With DFT (LDA), we obtain for a (111)-oriented surface of VAg3 (space group Pm-3m) (9.5 Å film) an electronic density of states near the Fermi level (within about 0.2 eV) of 0.998 states/eV per atom, a spin polarisation near the Fermi level of 60.56 % and a largest local spin magnetic moment μ_spin of 3.009 μB.
With DFT-PBEsol, we obtain for a (110)-oriented surface of TiCrN2 (space group P4/mmm) (4.2 Å film) an electronic density of states near the Fermi level (within about 0.2 eV) of 0.515 states/eV per atom, a spin polarisation near the Fermi level of 16.94 % and a largest local spin magnetic moment μ_spin of 1.903 μB.
Calculations on a sheet of NbSnS2Se2 (space group Pm) (3 layers) with rev-vdW-DF2 yield an electronic density of states near the Fermi level (within about 0.2 eV) of 0.395 states/eV per atom.
With revPBE, we obtain for a (100)-oriented surface of Ca2Au2Pb (space group P4/mbm) (11.9 Å film) (remark: doubtful) an electronic density of states near the Fermi level (within about 0.2 eV) of 0.489 states/eV per atom.